r2SCAN+rVV10//rev-vdW-DF2 gives the reaction Mo((CH3)3CN)2Cl2* + B* → Mo((CH3)3CN)2Cl* + BCl* on Mo(110) (remark: the same calculation in rev-vdW-DF2 missed its lab check; the barrier may be far too high, as the path may not begin at the reactant's lowest pose) a barrier height from the separately adsorbed reactants of 1.09 eV.
rev-vdW-DF2 predicts that the reaction Ru(acac)3* + O* → Ru(acac)2* + CH3C(O)2CHC(CH3)O* on Ru(10-11) (acac: acetylacetonate) (remark: this method missed its lab check; close to its periodic image, so may depend on the cell's size; the barrier may be far too high, as the path may not begin at the reactant's lowest pose; only an estimate, as no saddle converged) has a barrier height from the separately adsorbed reactants of 2.46 eV.
RPBE//rev-vdW-DF2 predicts that the reaction Rh(cod)(Cp)* + O* → Rh(cyclo[CH2CH2CHCHCH2CHCHCH])(Cp)* + OH* on Rh(111) (cod: 1,5-cyclooctadiene) (remark: DFT didn't follow the whole path) has a barrier height from the separately adsorbed reactants of 1.73 eV.
RPBE//rev-vdW-DF2 predicts that the reaction CH2CHCH2* + O* → CH2CHCH* + OH* on Ir(211) has a barrier height from the separately adsorbed reactants of 1.75 eV.